Computed values

With r²SCAN, we obtain for ZnAl2Se4 in I41/amd an a of 7.493 Å and a cell parameter along the c axis of 10.58 Å.
Calculations on HfRu2Si2 in I4/mmm with r²SCAN yield an a of 4.068 Å and a cell parameter along the c axis of 9.262 Å.